Simulation summary

Formula, Space group, Case, measured, Functional, Electron affinity (EA) [eV]
Cu2BeSiTe4(101), I-42m, "terminated by half a layer of Be over Te, from the bulk band edges", -, r²SCAN+rVV10, 4.47
SiO2 (silica), P-1, "(010)-oriented surface, terminated by O over Si, from the bulk band edges", "SiO2 (amorphous): electron affinity 0.9 eV (300 K, approximate)", HSE06 hybrid DFT, 3.07
AgNiF3(001), Cmcm, "terminated by F over Ni, from the bulk band edges", -, HSE06 hybrid DFT, 4.08
AgAlTeS(010), Cc, "terminated by Ag over Te, from the bulk band edges", -, HSE06 hybrid DFT, 3.60
Cs3HgBr5(010), Pnma, "terminated by Cs over Br, from the bulk band edges", -, HSE06 hybrid DFT, 1.78
SnTe, Pnma, "(100) surface, ending in Sn over Te, from the bulk band edges", "SnTe (cubic, Fm-3m): electron affinity 4.5 eV (298 K)", r²SCAN+rVV10, 4.03
MgF2, Pbcn, "(110) surface, ending in F over Mg, from the bulk band edges", -, HSE06 hybrid DFT, 1.19
Rb4Zr6CCl18(010), C2/m, "terminated by Cl over 2 Cl, from the bulk band edges", -, HSE06 hybrid DFT, 3.17
Ag3MnSc3S8, R-3m, "(0001) surface, ending in half a plane of Ag over 4 S, from the bulk band edges", -, r2SCAN meta-GGA, 4.18
Mg5ZnO6(111), C2/m, "terminated by Mg2O2 over MgZnO2, from the bulk band edges", -, r2SCAN meta-GGA, 0.77
MgZrO3 (magnesium zirconate), R3c, "(11-20)-oriented surface, terminated by half a layer of O over O, half a layer of O and Mg2Zr2, from the bulk band edges", -, HSE06 hybrid DFT, 1.73
Ca2Mg2As3(100), C2/m, "terminated by Ca over As, from the bulk band edges", -, r2SCAN meta-GGA, 1.62
beta-TaON, P21/c, "(001) surface, ending in N over O, from the bulk band edges", -, HSE06 hybrid DFT, 4.74
CuZrF6 (copper(II) hexafluorozirconate), P-1, "(111)-oriented surface, terminated by F over 2 F, from the bulk band edges", -, r2SCAN meta-GGA, 6.09
CaLaFe2O6(001), Pmn21, "terminated by 2 O over O, from the bulk band edges", -, r2SCAN meta-GGA, 4.95
Bi3PS3(100), P21/m, "terminated by S over Bi, from the bulk band edges", -, HSE06 hybrid DFT, 4.53
BaGd2PdO5(001), P4/mbm, "terminated by half a layer of O over Gd2O, from the bulk band edges", -, r2SCAN meta-GGA, 3.46
In2VTe4(0001), P-3m1, "terminated by Te over In, from the bulk band edges", -, r²SCAN+rVV10, 3.97
ordered Sn0.125Ge0.875Te(11-20), R3m, "terminated by SnGe3Te4 over Ge4Te4, from the bulk band edges", -, HSE06 hybrid DFT, 3.96
Y2O2(CN2), P63/mmc, "(10-11) surface, ending in O over N, from the bulk band edges", -, r2SCAN meta-GGA, 2.26
NiGeO3, R-3, "(10-14) surface, ending in O over 2 O, from the bulk band edges", -, r²SCAN+U, 4.02
Ba2Ru7O18(001), P-1, "terminated by O over Ba, from the bulk band edges", -, r2SCAN meta-GGA, 4.37
Cs3U2O6(PO4), C2/c, "(100)-oriented surface, terminated by O over Cs, from the bulk band edges", -, HSE06 hybrid DFT, 1.93
BaYFe2O5, P4/mmm, "(103) surface, ending in 0.5 O (out of YO) over O, Ba and Fe, from the bulk band edges", -, r²SCAN+U, 2.37
Ga2GeO4(010), Ama2, "terminated by 2 Ga over 3 O, from the bulk band edges", -, r2SCAN meta-GGA, 2.54
Sr3MnSn2O9, P-3m1, "(01-11) surface, ending in MnSn2O6 over Sr3O3, from the bulk band edges", -, r²SCAN+U, 4.35
Cs3Cr2Br9(10-11), P63/mmc, "terminated by Br over Cs, from the bulk band edges", -, HSE06 hybrid DFT, 3.65
Be2SnSiAs4(101), I-4, "terminated by As over Be and As, from the bulk band edges", -, r2SCAN meta-GGA, 4.18
TaVO4, P21/c, "(001) surface, ending in 2 O over TaV, from the bulk band edges", -, r²SCAN+U, 4.38
Mg7NiO8(201), P4/mmm, "terminated by half a layer of Mg2O2 over Mg2O2 and MgNiO2, from the bulk band edges", -, r²SCAN+U, 1.09
Rb2LiGaF6(0001), R-3m, "terminated by half a layer of Li over Rb, from the bulk band edges", -, r2SCAN meta-GGA, -0.06
BaLaBi2S6, P21/c, "(010) surface, ending in 2 S over LaBi, from the bulk band edges", -, HSE06 hybrid DFT, 3.94